Simulation summary

α-cristobalite SiO2(101) with 4.9 single silanols per nm², reaction O-Cr(C5H5)* + H2O → O-Cr(OH)* + CpH (co-reactant's ligand exchange; following O-H* + CrCp2 → O-Cr(C5H5)* + CpH; the grafted Cr is bonded to one O and one OH of the surface), 1.63 nm² cell
functional: transition-state theory on RPBE//r²SCAN+rVV10
remark: r2SCAN+rVV10 missed its lab check on barriers; a lower path may exist
log10 of the rate constant of crossing the barrier in s⁻¹ (from the adsorbed state, 300 °C): 1.9
log10 of the rate constant of crossing the barrier in s⁻¹ (from the adsorbed state, 400 °C): 3.3